DFT results

Compound, Space group, Functional, Remark, Result, measured
FeVMoO7, "P-1, No. 2", r2SCAN+U, without scattering by spins, "r2SCAN+U phonon thermal conductivity in the a direction at room temperature from Boltzmann transport theory 1.81 W/mK; lattice thermal conductivity along the b axis at room temperature (BTE, r2SCAN+U) 1.13 W/mK; c-axis lattice thermal conductivity at room temperature from the Boltzmann transport equation with r2SCAN+U 1.57 W/mK; phonon thermal conductivity κ_ph in the direction where it is highest, from the Boltzmann equation with r2SCAN+U at room temperature 1.94 W/mK; κ_l,avg (300 K, isotopically pure, BTE, r²SCAN+U) 1.51 W/mK", -
Cr2UO6, "P-31m, No. 162", r2SCAN+U, without scattering by spins, "r2SCAN+U phonon thermal conductivity in the a direction at room temperature from Boltzmann transport theory 24.18 W/mK; lattice thermal conductivity along the b axis at room temperature (BTE, r2SCAN+U) 24.18 W/mK; c-axis lattice thermal conductivity at room temperature from the Boltzmann transport equation with r2SCAN+U 25.84 W/mK; phonon thermal conductivity κ_ph in the direction where it is highest, from the Boltzmann equation with r2SCAN+U at room temperature 25.84 W/mK; κ_l,avg (300 K, isotopically pure, BTE, r²SCAN+U) 24.82 W/mK", -
Li4Ni3Ti3Sb2O16, "Cm, No. 8", r2SCAN+U, without scattering by spins, "r2SCAN+U phonon thermal conductivity in the a direction at room temperature from Boltzmann transport theory 3.83 W/mK; lattice thermal conductivity along the b axis at room temperature (BTE, r2SCAN+U) 5.49 W/mK; c-axis lattice thermal conductivity at room temperature from the Boltzmann transport equation with r2SCAN+U 4.71 W/mK; phonon thermal conductivity κ_ph in the direction where it is highest, from the Boltzmann equation with r2SCAN+U at room temperature 5.49 W/mK; κ_l,avg (300 K, isotopically pure, BTE, r²SCAN+U) 4.69 W/mK", -
Mg5VO6, "C2/m, No. 12", r2SCAN+U, without scattering by spins, "r2SCAN+U phonon thermal conductivity in the a direction at room temperature from Boltzmann transport theory 32.74 W/mK; lattice thermal conductivity along the b axis at room temperature (BTE, r2SCAN+U) 28.56 W/mK; c-axis lattice thermal conductivity at room temperature from the Boltzmann transport equation with r2SCAN+U 32.44 W/mK; phonon thermal conductivity κ_ph in the direction where it is highest, from the Boltzmann equation with r2SCAN+U at room temperature 33.78 W/mK; κ_l,avg (300 K, isotopically pure, BTE, r²SCAN+U) 32.44 W/mK", -
Sr2Co(SeO3)3, "P-1, No. 2", r2SCAN+U, without scattering by spins, "r2SCAN+U phonon thermal conductivity in the a direction at room temperature from Boltzmann transport theory 1.24 W/mK; lattice thermal conductivity along the b axis at room temperature (BTE, r2SCAN+U) 1.21 W/mK; c-axis lattice thermal conductivity at room temperature from the Boltzmann transport equation with r2SCAN+U 1.50 W/mK; phonon thermal conductivity κ_ph in the direction where it is highest, from the Boltzmann equation with r2SCAN+U at room temperature 1.50 W/mK; κ_l,avg (300 K, isotopically pure, BTE, r²SCAN+U) 1.31 W/mK", -
iron(II) pyroborate, "P-1, No. 2", r2SCAN+U, without scattering by spins, "r2SCAN+U phonon thermal conductivity in the a direction at room temperature from Boltzmann transport theory 3.97 W/mK; lattice thermal conductivity along the b axis at room temperature (BTE, r2SCAN+U) 3.96 W/mK; c-axis lattice thermal conductivity at room temperature from the Boltzmann transport equation with r2SCAN+U 3.48 W/mK; phonon thermal conductivity κ_ph in the direction where it is highest, from the Boltzmann equation with r2SCAN+U at room temperature 4.56 W/mK; κ_l,avg (300 K, isotopically pure, BTE, r²SCAN+U) 3.82 W/mK", -
tetragonal lead titanium oxide, -, r2SCAN+U, -, "r2SCAN+U phonon thermal conductivity in the a direction at room temperature from Boltzmann transport theory 6.67 W/mK; lattice thermal conductivity along the b axis at room temperature (BTE, r2SCAN+U) 6.67 W/mK; c-axis lattice thermal conductivity at room temperature from the Boltzmann transport equation with r2SCAN+U 3.78 W/mK; phonon thermal conductivity κ_ph in the direction where it is highest, from the Boltzmann equation with r2SCAN+U at room temperature 6.67 W/mK; thermal-conductivity-weighted median phonon mean free path Λ_50 at room temperature (Boltzmann transport, r2SCAN with Hubbard U) 24.3 nm; κ_l,avg (300 K, isotopically pure, BTE, r²SCAN+U) 5.72 W/mK", thermal conductivity = 2 W/(m K) (single crystal)
O3-sodium chromium oxide, "R-3m, No. 166", r2SCAN+U, without scattering by spins, "r2SCAN+U phonon thermal conductivity in the a direction at room temperature from Boltzmann transport theory 31.49 W/mK; lattice thermal conductivity along the b axis at room temperature (BTE, r2SCAN+U) 31.49 W/mK; c-axis lattice thermal conductivity at room temperature from the Boltzmann transport equation with r2SCAN+U 11.01 W/mK; phonon thermal conductivity κ_ph in the direction where it is highest, from the Boltzmann equation with r2SCAN+U at room temperature 31.49 W/mK; κ_l,avg (300 K, isotopically pure, BTE, r²SCAN+U) 24.90 W/mK", -
Ni3(AsO4)2, Cmce, r2SCAN+U, without scattering by spins, "r2SCAN+U phonon thermal conductivity in the a direction at room temperature from Boltzmann transport theory 14.88 W/mK; lattice thermal conductivity along the b axis at room temperature (BTE, r2SCAN+U) 12.98 W/mK; c-axis lattice thermal conductivity at room temperature from the Boltzmann transport equation with r2SCAN+U 16.62 W/mK; phonon thermal conductivity κ_ph in the direction where it is highest, from the Boltzmann equation with r2SCAN+U at room temperature 16.62 W/mK; κ_l,avg (300 K, isotopically pure, BTE, r²SCAN+U) 14.97 W/mK", -
Cu5O2(AsO4)2, P-1, r2SCAN+U, without scattering by spins, "r2SCAN+U phonon thermal conductivity in the a direction at room temperature from Boltzmann transport theory 1.98 W/mK; lattice thermal conductivity along the b axis at room temperature (BTE, r2SCAN+U) 1.43 W/mK; c-axis lattice thermal conductivity at room temperature from the Boltzmann transport equation with r2SCAN+U 1.85 W/mK; phonon thermal conductivity κ_ph in the direction where it is highest, from the Boltzmann equation with r2SCAN+U at room temperature 2.62 W/mK; κ_l,avg (300 K, isotopically pure, BTE, r²SCAN+U) 1.89 W/mK", -
Fe(SO4)F, C2/c, r2SCAN+U, without scattering by spins, "r2SCAN+U phonon thermal conductivity in the a direction at room temperature from Boltzmann transport theory 5.31 W/mK; lattice thermal conductivity along the b axis at room temperature (BTE, r2SCAN+U) 1.98 W/mK; c-axis lattice thermal conductivity at room temperature from the Boltzmann transport equation with r2SCAN+U 4.46 W/mK; phonon thermal conductivity κ_ph in the direction where it is highest, from the Boltzmann equation with r2SCAN+U at room temperature 5.33 W/mK; κ_l,avg (300 K, isotopically pure, BTE, r²SCAN+U) 3.87 W/mK", -
MgCoZr(PO4)3, "R3c, No. 161", r2SCAN+U, without scattering by spins, "r2SCAN+U phonon thermal conductivity in the a direction at room temperature from Boltzmann transport theory 1.51 W/mK; lattice thermal conductivity along the b axis at room temperature (BTE, r2SCAN+U) 1.51 W/mK; c-axis lattice thermal conductivity at room temperature from the Boltzmann transport equation with r2SCAN+U 1.27 W/mK; phonon thermal conductivity κ_ph in the direction where it is highest, from the Boltzmann equation with r2SCAN+U at room temperature 1.51 W/mK; κ_l,avg (300 K, isotopically pure, BTE, r²SCAN+U) 1.44 W/mK", -
CaTi(BO3)2, "R-3, No. 148", r2SCAN+U+rVV10, -, "r2SCAN+U phonon thermal conductivity in the a direction at room temperature from Boltzmann transport theory 11.41 W/mK; lattice thermal conductivity along the b axis at room temperature (BTE, r2SCAN+U) 11.41 W/mK; c-axis lattice thermal conductivity at room temperature from the Boltzmann transport equation with r2SCAN+U 6.91 W/mK; relative weight of four-phonon processes in the scattering of heat-conducting phonons at room temperature (r2SCAN+U Boltzmann transport) 4.7 %; thermal-conductivity-weighted median phonon mean free path Λ_50 at room temperature (Boltzmann transport, r2SCAN with Hubbard U) 24.2 nm; κ_l,avg (300 K, isotopically pure, BTE, r²SCAN+U) 10.05 W/mK", -
monoclinic tungstic oxide, "P2_1/c, No. 14", r2SCAN+U, -, "r2SCAN+U phonon thermal conductivity in the a direction at room temperature from Boltzmann transport theory 10.31 W/mK; lattice thermal conductivity along the b axis at room temperature (BTE, r2SCAN+U) 6.18 W/mK; c-axis lattice thermal conductivity at room temperature from the Boltzmann transport equation with r2SCAN+U 7.66 W/mK; phonon thermal conductivity κ_ph in the direction where it is highest, from the Boltzmann equation with r2SCAN+U at room temperature 10.31 W/mK; thermal-conductivity-weighted median phonon mean free path Λ_50 at room temperature (Boltzmann transport, r2SCAN with Hubbard U) 15.4 nm; κ_l,avg (300 K, isotopically pure, BTE, r²SCAN+U) 7.35 W/mK", -
MgNi2F6, "P-31m, No. 162", r2SCAN+U, without scattering by spins, "r2SCAN+U phonon thermal conductivity in the a direction at room temperature from Boltzmann transport theory 11.93 W/mK; lattice thermal conductivity along the b axis at room temperature (BTE, r2SCAN+U) 11.93 W/mK; c-axis lattice thermal conductivity at room temperature from the Boltzmann transport equation with r2SCAN+U 9.64 W/mK; phonon thermal conductivity κ_ph in the direction where it is highest, from the Boltzmann equation with r2SCAN+U at room temperature 11.93 W/mK; κ_l,avg (300 K, isotopically pure, BTE, r²SCAN+U) 11.34 W/mK", -
ilmenite-type ZnTiO3, R-3, r2SCAN+U+rVV10, -, "r2SCAN+U phonon thermal conductivity in the a direction at room temperature from Boltzmann transport theory 7.45 W/mK; lattice thermal conductivity along the b axis at room temperature (BTE, r2SCAN+U) 7.45 W/mK; c-axis lattice thermal conductivity at room temperature from the Boltzmann transport equation with r2SCAN+U 6.21 W/mK; relative weight of four-phonon processes in the scattering of heat-conducting phonons at room temperature (r2SCAN+U Boltzmann transport) 11.2 %; thermal-conductivity-weighted median phonon mean free path Λ_50 at room temperature (Boltzmann transport, r2SCAN with Hubbard U) 41.4 nm; κ_l,avg (300 K, isotopically pure, BTE, r²SCAN+U) 7.11 W/mK", -
Mg2VBr6, "C2/m, No. 12", r2SCAN+U+rVV10, without scattering by spins, "r2SCAN+U phonon thermal conductivity in the a direction at room temperature from Boltzmann transport theory 3.17 W/mK; lattice thermal conductivity along the b axis at room temperature (BTE, r2SCAN+U) 6.97 W/mK; c-axis lattice thermal conductivity at room temperature from the Boltzmann transport equation with r2SCAN+U 2.57 W/mK; κ_l,avg (300 K, isotopically pure, BTE, r²SCAN+U) 4.68 W/mK; largest principal value of the r2SCAN+U+vdW lattice thermal conductivity tensor at room temperature 7.0 W/mK", -
Cu2NiSiO5, "C2/m, No. 12", r2SCAN+U, without scattering by spins, "r2SCAN+U phonon thermal conductivity in the a direction at room temperature from Boltzmann transport theory 7.16 W/mK; lattice thermal conductivity along the b axis at room temperature (BTE, r2SCAN+U) 5.82 W/mK; c-axis lattice thermal conductivity at room temperature from the Boltzmann transport equation with r2SCAN+U 10.55 W/mK; phonon thermal conductivity κ_ph in the direction where it is highest, from the Boltzmann equation with r2SCAN+U at room temperature 10.86 W/mK; κ_l,avg (300 K, isotopically pure, BTE, r²SCAN+U) 7.03 W/mK", -
Cu7V6O19, "P-1, No. 2", r2SCAN+U, without scattering by spins, "r2SCAN+U phonon thermal conductivity in the a direction at room temperature from Boltzmann transport theory 2.52 W/mK; lattice thermal conductivity along the b axis at room temperature (BTE, r2SCAN+U) 1.93 W/mK; c-axis lattice thermal conductivity at room temperature from the Boltzmann transport equation with r2SCAN+U 1.89 W/mK; phonon thermal conductivity κ_ph in the direction where it is highest, from the Boltzmann equation with r2SCAN+U at room temperature 2.53 W/mK; κ_l,avg (300 K, isotopically pure, BTE, r²SCAN+U) 2.09 W/mK", -
normal spinel magnesium aluminum oxide, -, r2SCAN+U, -, "r2SCAN+U phonon thermal conductivity in the a direction at room temperature from Boltzmann transport theory 35.91 W/mK; lattice thermal conductivity along the b axis at room temperature (BTE, r2SCAN+U) 35.91 W/mK; c-axis lattice thermal conductivity at room temperature from the Boltzmann transport equation with r2SCAN+U 35.91 W/mK; phonon thermal conductivity κ_ph in the direction where it is highest, from the Boltzmann equation with r2SCAN+U at room temperature 35.91 W/mK; thermal-conductivity-weighted median phonon mean free path Λ_50 at room temperature (Boltzmann transport, r2SCAN with Hubbard U) 88.1 nm; κ_l,avg (300 K, isotopically pure, BTE, r²SCAN+U) 36.35 W/mK", "thermal conductivity = 14.6 W/(m K) (spinel, 298 K), thermal conductivity = 15.1 W/(m K) (spinel, ceramic)"
Ca2TaMoO6, "P2_1/m, No. 11", r2SCAN+U, without scattering by spins, "r2SCAN+U phonon thermal conductivity in the a direction at room temperature from Boltzmann transport theory 5.27 W/mK; lattice thermal conductivity along the b axis at room temperature (BTE, r2SCAN+U) 5.55 W/mK; c-axis lattice thermal conductivity at room temperature from the Boltzmann transport equation with r2SCAN+U 5.24 W/mK; phonon thermal conductivity κ_ph in the direction where it is highest, from the Boltzmann equation with r2SCAN+U at room temperature 5.55 W/mK; κ_l,avg (300 K, isotopically pure, BTE, r²SCAN+U) 5.38 W/mK", -
potassium chromite, "P6_3/mmc, No. 194", r2SCAN+U, without scattering by spins, "r2SCAN+U phonon thermal conductivity in the a direction at room temperature from Boltzmann transport theory 28.44 W/mK; lattice thermal conductivity along the b axis at room temperature (BTE, r2SCAN+U) 28.44 W/mK; c-axis lattice thermal conductivity at room temperature from the Boltzmann transport equation with r2SCAN+U 13.73 W/mK; phonon thermal conductivity κ_ph in the direction where it is highest, from the Boltzmann equation with r2SCAN+U at room temperature 28.44 W/mK; κ_l,avg (300 K, isotopically pure, BTE, r²SCAN+U) 24.21 W/mK", -
tetragonal spinel cobalt manganite, -, r2SCAN+U, without scattering by spins, "r2SCAN+U phonon thermal conductivity in the a direction at room temperature from Boltzmann transport theory 22.52 W/mK; lattice thermal conductivity along the b axis at room temperature (BTE, r2SCAN+U) 22.52 W/mK; c-axis lattice thermal conductivity at room temperature from the Boltzmann transport equation with r2SCAN+U 13.91 W/mK; phonon thermal conductivity κ_ph in the direction where it is highest, from the Boltzmann equation with r2SCAN+U at room temperature 22.52 W/mK; κ_l,avg (300 K, isotopically pure, BTE, r²SCAN+U) 19.66 W/mK", -
CaCo2O4, "I4_1/a, No. 88", r2SCAN+U+rVV10, without scattering by spins, "r2SCAN+U phonon thermal conductivity in the a direction at room temperature from Boltzmann transport theory 5.38 W/mK; lattice thermal conductivity along the b axis at room temperature (BTE, r2SCAN+U) 5.38 W/mK; c-axis lattice thermal conductivity at room temperature from the Boltzmann transport equation with r2SCAN+U 8.39 W/mK; κ_l,avg (300 K, isotopically pure, BTE, r²SCAN+U) 6.40 W/mK; phonon thermal conductivity κ_ph in the direction where it is highest, from the Boltzmann equation with r2SCAN+U at room temperature 8.39 W/mK", -